DFT results

crystal & space group & functional & result \\
\hline
RbSbO2 & C2/c & DFT-PBEsol & calculated VBM–CBM gap 2.1 eV \\
rhombohedral GaAl₆Sb₇ (gallium aluminum antimonide) & No. 160 & DFT-PBEsol & average electron effective mass 0.08 m_0 \\